| crystal | space group | system | theory | remark | eQV_zz/h at the ⁷⁵As nucleus [MHz] | Voronoi atomic spin population ρ [electrons] |
|---|---|---|---|---|---|---|
| zinc-blende GaAs | F-43m | vacancy of Ga next to interstitial H, charge -1, spin 1/2, about Cs symmetry, nucleus: As with 3 Ga at 2.43 to 2.46 Å, with the most spin, mean of 2 alike | DD-PBE0 on HSE06 geometries | probably depends on the cell's size | 35.0 | 0.206 |